SiCl$_{2}$N(CH$_{3}$)$_{2}$ on tetragonal MoSi$_{2}$(112) with Si termination by rev-vdW-DF2 -> total net Bader charge summed over the adsorbate atoms -0.51 e, adsorption-induced work function change at a coverage of one adsorbate per 1.24 nm² -0.43 eV, top harmonic vibrational frequency of the adsorbed species 3049 cm⁻¹
tetragonal (P42/nmc) Hf$_{0.5}$Zr$_{0.5}$O$_{2}$ co-doped with Al on 12.5% and Si on 6.25% of the cation sites, with compensating vacancies on 3.12% of the O sites, zero external stress, random alloy modelled by one Hf$_{13}$Zr$_{13}$Al$_{4}$Si$_{2}$O$_{62}$ SQS by HSE06 (remark: not checked against measurements; the tetragonal cell is distorted, and is tetragonal only on average) -> shortest pseudocubic lattice parameter 5.006 Å, intermediate pseudocubic lattice parameter 5.052 Å, longest pseudocubic lattice parameter 5.221 Å
amorphous InGaZnO4, Zn atom (bonded to 4 O; 2.50 Å from the defect) at interstitial H (charge +1; as a hydroxyl; nearest metals Zn at 2.5 Å, Ga at 2.5 Å, In at 2.6 Å, Zn at 2.6 Å and In at 2.9 Å) by r²SCAN (remark: such values missed their lab check; a learned potential made the glass; includes a lasting rearrangement of the glass) -> QCC C_Q for Zn-67 21.1 MHz, electric field gradient asymmetry parameter 0.84
ZB indium arsenide, Be substituting for In (BeIn) by r²SCAN+rVV10 with HSE06 band edges + a hydrogenic model with r²SCAN's band mass (remark: spin-orbit coupling matters here, and is left out; this method missed its lab check) -> acceptor ionization energy (0/−) 0.02 eV, (0/−) CTL below the CBM 0.40 eV
amorphous oxide with a metal composition of In:Ga:Zn = 1:1:2, H atom (neighbours Zn at 1.68 Å (which has 4 O), In at 2.05 Å (5 O); nearest O at 2.50 and 2.56 Å) at interstitial H (charge -1; as H on metal; nearest metals Zn at 1.7 Å, In at 2.1 Å, Zn at 2.3 Å, Ga at 2.6 Å and In at 3.2 Å) by r²SCAN (remark: such values missed their lab check, which had only other elements; a learned potential made the glass; usually not the lowest form at this charge) -> ²H NMR quadrupolar coupling parameter C_Q 0.053 MHz, electric field gradient asymmetry parameter 0.10
bare W(110), C atom (in C2H6Al; bonded to 3 H and Al, and to W of the surface) of reacted AlMe2Cl (split into C2H6Al (on W) and Cl (on W)), coverage 0.88 per nm² by r²SCAN+rVV10 (remark: other products may be lower) -> length of the C–H bond 1.10 Å, length of the C–Al bond 2.06 Å, bond length between adsorbate C and surface W 2.51 Å, z − z(top heavy atom of the adsorbate-free surface) 2.6 Å
gaseous AlBr3(py), name: tribromo(pyridine)aluminium by ωB97M-V//ωB97X-D3(BJ) -> energy of the relaxed cation relative to the cation at the neutral geometry -0.74 eV, ΔE$_{relax}$ (anion, neutral geometry → anion geometry) -0.38 eV
amorphous SiO$_{2}$ with a surface OH concentration of 4.1 per nm², reaction O-H* + O-SiH2I* → (O)2SiH2* + HI (later ligand exchange; following O-H* + SiH2I2 → O-SiH2I* + HI; the grafted Si is bonded to one O of the surface), 1.45 nm² simulation cell by r²SCAN+rVV10 (remark: this method missed its lab check on barriers; one patch of a glass that a learned potential made) -> activation energy barrier (E$_{a}$) 0.71 eV, E$_{a}$,rev (from adsorbed products) 0.80 eV
bare Ru(0001), tetrakis(dimethylamido)hafnium adsorbed on a full inhibitor layer of trimethylamine (bound by NMe3 → C3H8N* + ½ H2; 3.2 per nm²), less one molecule per cell,, 1.57 nm² cell by transition-state theory on rev-vdW-DF2//r²SCAN+rVV10 (remark: not checked against measurements; with estimated vibrations) -> molecular desorption activation energy from the local Arrhenius slope at 250 °C 0.75 eV, log10 of the rate constant for non-dissociative desorption in s⁻¹ at 150 °C 10.1, log10 of the rate constant for non-dissociative desorption in s⁻¹ at 250 °C 11.8, log10 of the rate constant for non-dissociative desorption in s⁻¹ at 350 °C 13.0
gas-phase reaction InMe2(OiPr) + HF → InMeF(OiPr) + CH4 by CCSD(T)//PBE0-D3(BJ) (remark: not checked against measurements) -> ΔrH(298 K) -88.6 kJ/mol
single Sr atom on suspended single-layer 1H-TaS$_{2}$ with one V_S in the top face by r²SCAN+rVV10 on rev-vdW-DF2 geometries (remark: not checked against measurements; noisy, as this method makes the sheet falsely magnetic) -> penetration barrier from above, relative to the landing site 5.87 eV, bottom-to-top penetration barrier (E$_{b}$) from the as-landed adsorbed state 5.86 eV
MoH2Cp2 adsorbed on Si-terminated Mo5Si3(110) by optB88-vdW//rev-vdW-DF2 (remark: the same calculation in rev-vdW-DF2 missed its lab check on binding energies) -> harmonic free energy of adsorption at 10 Pa and 200 °C -0.26 eV, harmonic free energy of adsorption at 10 Pa and 300 °C 0.02 eV, harmonic free energy of adsorption at 10 Pa and 400 °C 0.30 eV